{"formula": "bare Pd(111)", "case": "O atom (bonded to C, and to Pd of the surface) of intact adsorbed HCOOH, coverage 0.95 per nm²", "xc": "RPBE ΔSCF on r²SCAN+rVV10 geometries", "O 1s BE (vs. E_F, one-point calibration to experiment) [eV]": 531.84}
{"formula": "(Ba, W) co-doped monoclinic HfO₂ (P21/c) with 3.12% Ba and 3.12% W on the cation sites", "case": "no applied stress, one SQS realization with cell contents Hf₃₀BaWO₆₄", "xc": "DFT-HSE06", "remark": "not checked against measurements", "calculated band gap (counting any defect levels) [eV]": 3.50}
{"formula": "amorphous Ga-Zn mixed oxide with a molar Ga-to-Zn ratio of 1:1", "case": "O atom (bonded to 2 Ga and 1 Zn; 3.60 Å from the defect) at an O vacancy holding one H (charge +1; as H on metal; the missing O was bonded to 2 Ga and 1 Zn; nearest metals Ga at 1.6 Å, Ga at 2.0 Å, Zn at 2.5 Å, Zn at 3.1 Å and Zn at 3.3 Å)", "xc": "DFT-r2SCAN", "remark": "not checked against measurements; a learned potential made the glass; without the cell's charged background, about 0.2 eV higher per unit of positive charge; with the core hole its sign may differ", "O 1s binding energy shift without final-state effects, relative to the O average in the defect-free film [eV]": 0.14, "O 1s BE shift (initial state only, same atom, defective minus pristine) [eV]": -0.14}
{"formula": "gas-phase reaction CH3CH2NH2 → C2H5 + NH2", "xc": "rev-vdW-DF2//PBE0-D3(BJ)", "remark": "not checked against measurements", "reaction enthalpy at 298 K [kJ mol⁻¹]": 354.5}
{"formula": "amorphous In-Ga-Zn-O (In:Ga:Zn = 1:1:2)", "case": "O atom (bonded to 1 In, 1 Ga and 1 Zn; 3.33 Å from the defect) at an O vacancy holding one H (charge -1; as H on metal; the missing O was bonded to 1 In, 1 Ga and 2 Zn; nearest metals In at 1.7 Å, Zn at 2.1 Å, Zn at 2.2 Å, Ga at 2.6 Å and Ga at 3.5 Å)", "xc": "HSE06 on r²SCAN geometries", "remark": "such values missed their lab check; a learned potential made the glass; metals trap two of the electrons, and in HSE06 such forms are almost never as stable as charge +1", "C_Q (e²qQ/h) of ¹⁷O [MHz]": -3.47}
{"formula": "ordered Hf₀.₅Zr₀.₅O₂", "sg": "Pc", "case": "Al atom occupying a Zr lattice site adjacent to a Ta atom occupying a Hf lattice site, polar orthorhombic phase, Hf and Zr in alternate (001) planes, charge +1, spin 1/2, about C1 symmetry, nucleus: Zr with 7 O at 2.04 to 2.48 Å, 2.48 Å from the atom with the most spin", "xc": "DD-PBE0 on HSE06 geometries", "remark": "hardly checked against measurements for such a metal; a lower, rearranged state exists; the isotropic part lacks core polarization", "⁹¹Zr anisotropic hyperfine coupling constant b (A∥ = a + 2b) [MHz]": -0.32}
{"formula": "polar orthorhombic (Pca21) ZrO₂ with Zn on 3.12% of the cation sites and W on 3.12% of the cation sites", "case": "zero stress, one Zr₃₀ZnWO₆₄ SQS supercell, best unconstrained minimum-energy path found for switching 32 f.u.", "xc": "HSE06 on r²SCAN+rVV10 geometries", "remark": "not checked against measurements", "ΔE_sw (switching barrier) [meV per formula unit]": 14.3}
{"formula": "SiC (carborundum)", "sg": "P6₃mc", "case": "O_i at the Si core of the vacancy-type Frank partial, 4H polytype, b = 1/4[0001], ξ along ⟨11-20⟩, faulted (0001) plane, lowest-energy core among those searched, 12.3 Å line length per defect", "xc": "DFT-r2SCAN", "remark": "this method missed its lab check in Si; the clean core has a lower form, which was corrected for", "E_b to the dislocation (E_b > 0 attractive), E_F − E_VBM = 0.57 eV [eV]": 6.10, "E_b to the dislocation (E_b > 0 attractive), E_F − E_VBM = 1.74 eV [eV]": 5.75}
{"formula": "Rh(111) (clean surface)", "case": "ordered monolayer of the carboxylic acid C7H5F9O2 (R-COOH → RCOO* + ½ H2, R = 1H,1H,2H,2H-perfluorohexyl), packing density 2.3 molecules/nm², 1 per supercell", "xc": "rev-vdW-DF2", "number of gauche defects in the chains [per cell]": 0, "average number of bonds to the surface [per molecule]": 2, "mean molecule–substrate oxygen–rhodium bond distance [angstrom]": 2.08}
{"formula": "amorphous In-Ga-Zn-O (In:Ga:Zn = 1:2:1)", "case": "O atom (bonded to 3 Ga at 1.85 to 1.92 Å), defect-free, melt-quenched sample 7", "xc": "r²SCAN with semicore states", "remark": "such values missed their lab check; a learned potential made the glass", "C_Q (e²qQ/h) of ¹⁷O [MHz]": 4.78}
{"formula": "corundum (aluminium oxide)", "case": "C atom occupying an Al lattice site adjacent to a Mg atom occupying an Al lattice site, charge +3, C1 symmetry, local vibrational mode: the highest of 3, mainly a stretch of O-C", "xc": "DFT-r2SCAN", "remark": "its lab check passed, but had no case like this; the ground state's spin is unsure", "change in harmonic wavenumber when the defect's carbon-12 atom is replaced by carbon-13 [cm⁻¹]": -41.2, "Δω_harm (¹⁶O → ¹⁸O at an O site 1.28 Å from the defect C) [cm⁻¹]": -15.4}
{"formula": "hexagonal La2O3", "sg": "P-3m1", "case": "Ge on La's site next to Hf on La's site, charge +2, atom: Hf with 6 O at 2.09 to 2.17 Å, part of the defect", "xc": "r²SCAN ΔSCF", "remark": "such values missed their lab check, which had only other elements; the frozen core may make Hf's shifts 10 to 20% too large", "Hf 4f binding energy minus that of hafnium substituting for lanthanum in charge state +1 [eV]": 0.14, "initial-state Hf 4f binding-energy shift with respect to the Hf_La defect with charge +1 [eV]": 0.12, "final-state relaxation contribution to the Hf 4f BE shift (reference: Hf on the La sublattice at charge +1) [eV]": 0.02}
{"formula": "second intermediate in the aqueous oxidation of the Ge-Si bond of GeH(SiH3)(OH)-SiH3 (a cluster model of SiGe) by H2O2 with F⁻", "case": "3 further explicit waters, etchant at 1 mol/L, its parts already together, multistep oxidation; at this point: with the bond whole", "xc": "ωB97M-V/SMD//B3LYP-D4", "Ge–Si(leaving group) Wiberg bond index": 0.89, "q_IAO(central Ge) [e]": 0.36, "intrinsic atomic orbital (IAO) charge of the departing silicon [e]": 0.64}
{"formula": "amorphous Ga-Zn oxide (Ga:Zn = 2:1)", "case": "O atom (bonded to 2 Ga and 1 Zn; 3.03 Å from the defect) at an O vacancy with one H 2.3 Å away (charge -1; as H on metal; the missing O was bonded to 2 Ga and 1 Zn; the metals nearest to the vacant site are Zn at 1.2 Å, Ga at 1.7 Å, Ga at 2.5 Å, Ga at 3.0 Å and Ga at 3.1 Å)", "xc": "HSE06 on r²SCAN geometries", "remark": "such values missed their lab check; a learned potential made the glass; metals trap two of the electrons", "C_Q (e²qQ/h) of ¹⁷O [MHz]": 5.74}
{"formula": "the product complex of the gas-phase protolysis Ru(Me-amd)2(CO)2 + HCOOH → Ru(Me-amd)(HCOO)(CO)2 + HMe-amd", "case": "singlet; HMe-amd: N,N'-dimethylacetamidine, Me-amd: N,N'-dimethylacetamidinate", "xc": "PBE0-D3(BJ)//ωB97X-D3(BJ)", "remark": "not checked against measurements", "relative enthalpy ΔH at 298 K (isolated reactants taken as zero) [kJ mol⁻¹]": -100.2}
{"formula": "monoclinic HfO₂(-111) hydroxylated to 2.3 terminal OH/nm² and 2.3 bridging OH/nm², with 2.3 H₂O/nm²", "case": "reaction O-H* + Hf(NEtMe)4 → O-Hf(NEtMe)3* + HNEtMe (first ligand exchange), cell area 1.31 nm²", "xc": "rev-vdW-DF2//r²SCAN+rVV10", "remark": "r2SCAN+rVV10 missed its lab check on barriers; other bonds change too", "forward barrier from the adsorbed state [eV]": 0.09}
{"formula": "w-aluminium nitride", "case": "N vacancy adjacent to an interstitial H atom, charge -1, C1 but nearly Cs symmetry, local vibrational mode: the highest of 3", "xc": "DFT-r2SCAN", "change in harmonic wavenumber upon deuteration at the defect's H site [cm⁻¹]": -617.7, "harmonic H/D frequency ratio with the defect's H replaced by D": 1.402}
{"formula": "alpha-quartz germanium oxide", "sg": "P3₁21", "case": "F atom occupying an O lattice site adjacent to a Si atom occupying a Ge lattice site, charge +1, C1 symmetry, local vibrational mode: the 7th highest of 9, in a phonon gap", "xc": "DFT-r2SCAN", "mode kinetic energy fraction on the defect F": 0.04, "fraction of the mode's kinetic energy on an O atom 1.62 Å from the defect's Si (3rd largest fraction among 3 such atoms)": 0.03, "fraction of the mode's kinetic energy on one O atom 3.14 Å from the defect F atom": 0.03}
{"formula": "F migration toward the Ni/Si-terminated (010) face of NiSi from just beneath it", "case": "lattice parameters ordered b < a < c, most weakly bound atom from the F adlayer of 5.2 atoms nm⁻² (3 per cell), remaining adatoms untouched on the surface, moving from its lowest-energy site at 2.15–4.3 Å depth to its lowest-energy site at 0–2.15 Å depth", "xc": "rev-vdW-DF2", "remark": "not checked against measurements; a whole plane shifted sideways, so it may depend on the slab's size", "energy barrier for the entire pathway, neglecting zero-point vibrational energy [eV]": 0.90, "ΔE_ZPE (transition state minus initial state) [eV]": -0.02, "pre-exponential factor k_0 of the rate coefficient at 300 °C [s⁻¹]": 5.6e+12}
{"formula": "glassy Zr₂Al₂O₇", "case": "reaction Al-O + HCl → Al-Cl + H-O of one molecule with one Al-O bond, for cleavage of an individual 1.85 Å Al–O bond chosen for a low-lying transition state, target Al bearing 5 O, departing O shared by 1 Al and 3 Zr at 91°, 101° and 110° to that bond", "xc": "r²SCAN+rVV10", "remark": "this method missed its lab check on reaction energies; a learned potential made the glass; other bonds change too; the search is unsure in glasses with a metal; the molecule falls apart with no barrier; the attacked bond doesn't fully break", "ΔG_r (T = 25 °C, p_i = 1 bar for every gas) [eV]": 0.95, "ΔG_r (T = 400 °C, p_i = 1 bar for every gas) [eV]": 1.55, "ΔG_r (T = 900 °C, p_i = 1 bar for every gas) [eV]": 2.33}
{"formula": "Co", "sg": "P63/mmc", "case": "cleavage through a sheet of Ca on Co sites in the (0001) plane, 4.78 Ca per nm² or 1 per 4 primitive cells of the plane, neutral cell, cut between atomic planes 1.98 Å apart", "xc": "r²SCAN+rVV10 on rescaled PBEsol geometries", "remark": "the same calculation in PBEsol missed its lab check", "change in relaxed work of separation per Ca atom (bulk-to-surface segregation energy, negative if embrittling) [eV]": -4.23, "relative change in relaxed W_sep vs. the pure crystal [%]": -63.2}
{"formula": "(0001) slab in vacuum with 7 cation layers cleaved from bulk wurtzite GaN (space group P6_3mc)", "case": "2×2 cell (35 Å²), OH⁻ on the +P face and H⁺ on the −P face, 3 each, 1 Sc-for-Ga substitution(s) in the middle layers", "xc": "r²SCAN on r²SCAN+rVV10 geometries", "remark": "not checked against measurements", "solution energy (taking up rock-salt ScN and giving off wurtzite GaN) [eV per Sc]": 1.175}
{"formula": "Si₀.₅Ge₀.₅(100) with Si–OH and Ge–H on each Si–Ge dimer, placed on alternate sides of the dimer row", "case": "reaction O-H* + Si2Cl6 → O-Si(SiCl3)Cl2* + HCl (first ligand exchange; SiCl3 = trichlorosilyl), 1.22 nm² supercell", "xc": "transition-state theory on ωB97M-V//r²SCAN+rVV10 with a CCSD(T) cluster correction", "remark": "r2SCAN+rVV10 missed its lab check on barriers; one random arrangement of the alloy", "log10 of the rate coefficient in s⁻¹ for crossing the barrier out of the adsorbed state at 300 °C": 6.4, "log10 of the rate coefficient in s⁻¹ for crossing the barrier out of the adsorbed state at 400 °C": 7.2}
{"formula": "polar orthorhombic HfO₂ with Ti substituting for 12.5% of the cations", "case": "film orientation (001), biaxial strain -2%, one Hf₂₈Ti₄O₆₄ SQS, switching path: uniform, via tetragonal", "xc": "r²SCAN+rVV10", "remark": "the tetragonal structure is distorted", "average volume per cation in the transition-state structure [Å³]": 31.80, "calculated band gap (at the transition state) [eV]": 3.43}